First-principles data

According to DFT-PBEsol, Li2HgGeS2Se2 (C2) (remark: doubtful) has a low-frequency dielectric constant of 11.